Computed values

We ran r²SCAN+rVV10 on the etch step (*Si)2(*SiH)SiH + HF(g) + H2O(g) → (*Si)(*SiH)SiHF + *SiH + H2O(g) (HF breaking the Si-Si back bond, with H2O as the proton's relay) on mono-H-terminated Si(100)-(2×1) (one H bonded to each dimer atom) (1.18 nm² surface cell) and found that its r(Si-F) at the TS, bond formed is 1.69 Å, its r(O-H) at the TS, bond formed is 1.00 Å, its r(Si-H) at the TS, bond formed is 2.07 Å, its F-H separation at the saddle point (bond broken in the reaction) is 1.52 Å, its O-H separation at the saddle point (bond broken in the reaction) is 1.06 Å and its Si···Si separation in the transition state, a bond that is broken is 3.02 Å. When the etch step (*CH2)2(*O)SiF + CH3F(g) → (*CH2)(*O)SiF2 + *CH2(CH3) (CH3F breaking the Si-C back bond; CH2 in place of two of the site's O neighbours) on hydroxylated low-cristobalite SiO2(101) with 4.9 non-geminal silanols per nm² (1.63 nm² surface cell) is calculated with r²SCAN+rVV10, the r(Si-F) at the TS, bond formed is 1.77 Å, the C-C distance at the transition state (a bond that the reaction forms) is 2.54 Å, the F-C separation at the saddle point (bond broken in the reaction) is 2.24 Å, the Si-C separation at the saddle point (bond broken in the reaction) is 1.89 Å and the lower limit of the imaginary vibrational frequency at the transition state is 370 1/cm.